DFT results

Formula & Symmetry & System & Method & Remark & Lattice constant a [Å] & Lattice constant b [Å] & Lattice constant c [Å] & Mean distance from the doped site to its 3 nearest neighbours [Å] & Change in volume per atom [%] \\
\hline
MgCu2V2O8 & C2/m & F substituting for O (next to 2 Cu and 1 V), 1 in 16 & GGA-PBEsol & not the ground state & 10.03 & 5.666 & 6.044 & 1.981 & 0.126 \\